Computed values

crystal, symmetry, case, theory, remark, result
tetragonal B4PAsSb2, "I-42m, no. 121", -, DFT (r2SCAN), -, V/N 15.3 Å³ per atom
orthorhombic RhPt5, "Cmmm, no. 65", +1.5% (010) biaxial strain, DFT (r2SCAN), without LO-TO splitting, top zone-centre optical mode 191 cm^-1
LaIn2O4I, P4/mmm, -, hybrid DFT (HSE06), -, ΔH_f -1.82 eV atom⁻¹
tetragonal Pd3FeCu2, "P4/mmm, no. 123", -, hybrid DFT (HSE06), -, calculated bandgap energy 0.00 eV